Calculated properties

With vdW-DF2, we obtain for Mo4Cu3 in Fmmm a density of states within about 0.2 eV of the Fermi energy of 0.637 states/eV per atom.

Calculations on VNi7Ge2 in I4/mmm with HSE06 yield a density of states within about 0.2 eV of the Fermi energy of 0.257 states/eV per atom.

Calculations on IrAl5 in P4/mmm with r2SCAN yield a density of states within about 0.2 eV of the Fermi energy of 0.289 states/eV per atom.

Calculations on Lu4ScAl5 in P4/mmm with PBEsol yield a density of states within about 0.2 eV of the Fermi energy of 0.415 states/eV per atom.

With HISS, we obtain for Nb2NiBi in P21/m a density of states within about 0.2 eV of the Fermi energy of 0.484 states/eV per atom.

Calculations on LaZnAl2Ge in I4mm with HSE06 yield a density of states within about 0.2 eV of the Fermi energy of 0.409 states/eV per atom.

With r2SCAN, we obtain for BePb3Te3S in R3m (with the lattice vectors of BeHg3Te3S) a density of states within about 0.2 eV of the Fermi energy of 0.267 states/eV per atom.

With M06-SX, we obtain for YScAu2Cd2 in P4/mmm (+3% (110) biaxial strain) a density of states within about 0.2 eV of the Fermi energy of 0.278 states/eV per atom.

With PBEsol, we obtain for Gd2Pd6In in P-3m1 (uniaxial strain ε = +1.5% along [0001]) (remark: doubtful) a density of states within about 0.2 eV of the Fermi energy of 0.387 states/eV per atom.

With PBEsol, we obtain for Al2Zr2TeSe in P4mm (+1% (110) biaxial strain) a density of states within about 0.2 eV of the Fermi energy of 0.692 states/eV per atom, an energy relative to the unstrained structure of 1.296 meV/atom and an average in-plane stress (tensile positive) of 0.915 GPa.

Calculations on Sc5GeTe4 in I4/m with r2SCAN yield a density of states within about 0.2 eV of the Fermi energy of 0.612 states/eV per atom.

With WC, we obtain for MnP-type VS a density of states within about 0.2 eV of the Fermi energy of 0.943 states/eV per atom.

Calculations on FeCo3Pd3 in Imm2 (under 12 GPa) with r2SCAN (remark: doubtful: the cell's symmetry or starting geometry may have kept it from a lower structure) yield a density of states within about 0.2 eV of the Fermi energy of 0.640 states/eV per atom, a spin polarization near E_F of -61.32 % and a max. atomic spin moment m_s of 3.088 μ_B.

Calculations on Nb5Se4 in I4/m (+1% (110) biaxial strain) with PBEsol yield a density of states within about 0.2 eV of the Fermi energy of 0.554 states/eV per atom, an energy relative to the unstrained structure of 2.619 meV/atom and an average in-plane stress (tensile positive) of 2.185 GPa.

Calculations on Ge in Im-3m with HSE06 yield a density of states within about 0.2 eV of the Fermi energy of 0.443 states/eV per atom and a mean carrier speed at the Fermi energy of 17.74 10⁵ m/s.

Calculations on CuLi8 in I4/mmm with r2SCAN yield a density of states within about 0.2 eV of the Fermi energy of 0.434 states/eV per atom.